First-principles data

Formula	Space group	System	Method	Remark	Excess energy per unit surface area vs. the bulk and free H2 molecules [J/m2]
Ge(001) surface	P43212	7.0 Å film with H-terminated surfaces	PET-OMAD-S (machine-learned potential)	-	0.432
4H-SiC(10-10) surface	P63mc	10.7 Å film with H-terminated surfaces	GGA-PBE	doubtful: it includes the strain energy of another functional's geometry	-0.090